formula; symmetry; case; method; workfunction [eV]
Ge2Ni2Zr; P4/nmm, #129; (100) surface, 5.7 Å slab; r2SCAN+rVV10; 4.38
Al2CoY; -; (001)-oriented film, ≈14 Å thick, Al → Ge substitution at the outermost Al sites; r2SCAN meta-GGA; 4.32
CaInMg; P4/nmm, #129; (100) surface, 13.3 Å slab; DFT (PBEsol); 3.30
Au3Bi5Sb; P31m, #157; (10-10) surface, 17.6 Å slab; DFT (PBEsol); 4.12